First-principles data

We ran HSE06 on r2SCAN geometries on an In atom (bonded to 6 O; to 5 O without the defect; 3.85 Å from the defect) at an O vacancy holding one H (charge -1; as H on metal; the missing O was bonded to 1 In and 2 Ga; nearest metals Ga at 1.7 Å, Ga at 1.8 Å, In at 2.5 Å, Ga at 3.4 Å and Zn at 3.4 Å) in amorphous InGaZnO₄ quenched at 270 K/ps (remark: such values missed their lab check, which had only other elements; a learned potential made the glass; metals trap two of the electrons, and in HSE06 such forms are almost never as stable as charge +1; includes a lasting rearrangement of the glass) and found that its ¹¹⁵In C_Q is -46 MHz.